Pt2Cu2Al [R-3m, rhombohedral] | r2SCAN | lattice constant a: 2.725 Å | lattice constant c: 32.16 Å
Ti3CuGa3 [C2/m] | r2SCAN | lattice constant a: 10.29 Å | lattice constant b: 3.114 Å | lattice constant c: 14.04 Å